Calculated properties

| crystal | space group | case | functional | remark | result |
|---|---|---|---|---|---|
| orthorhombic Sc3HfN4 | No. 65 | - | G0W0@r2SCAN | a lower bound | quasihole lifetime at 2 eV from one-shot GW 32.9 fs; inelastic mean free path (IMFP) of 2 eV holes from G₀W₀ 14.7 nm |
| orthorhombic Cu3GaS4 | No. 31 | start: r²SCAN | G0W0@r2SCAN | - | quasihole lifetime at 2 eV from one-shot GW 1.2 fs; inelastic mean free path (IMFP) of 2 eV holes from G₀W₀ 0.1 nm; mean free path for inelastic scattering of 5 eV electrons at the G0W0 level 1.2 nm |